Calculated properties

Q: What does HSE06+D3(BJ) give for TaW3Se8 (P-6m2) (-2% uniaxial strain along [11-20])?
A: The calculated band gap is 0.00 eV.

Task: estimate the hybrid DFT (HSE06) result for the calcium yttrium ruthenium oxide Ca2YRuO6 (C2/m, No. 12) (remark: not the ground state).
Answer: calculated band gap 2.14 eV

Task: estimate the DFT (LDA) result for TiSSe (Cc, No. 9).
Answer: calculated band gap 1.15 eV

Q: What does rSCAN give for Na2SnF6 (P-31m)?
A: The calculated band gap is 6.17 eV.